Calculations on orthorhombic CuNiSeTe [#25] (on the lattice of CuFeSeTe) with rev-vdW-DF2 yield a calculated electronic band gap of 0.00 eV. Calculations on GeSi2O6 [C2] (+2% biaxial strain in the (001) plane, other dimensions held) with HSE06@PBE yield a calculated electronic band gap of 6.61 eV.